PBEsol+DMFT predicts that the Zr_Ga defect in L12 Fe3Ga (Pm-3m, cubic) (substituted fraction x = 1/8) has a largest screened d-shell local moment in the paramagnetic phase of 1.687 μ_B and an instantaneous d-shell moment (maximum over sites) of 2.268 μ_B. PBEsol+DMFT gives a sheet of trigonal Mn2GeI6 (P-31m, trigonal) (thickness of 2 layers) (remark: not the ground state) a largest screened d-shell local moment in the paramagnetic phase of 4.876 μ_B and an instantaneous d-shell moment (maximum over sites) of 4.889 μ_B.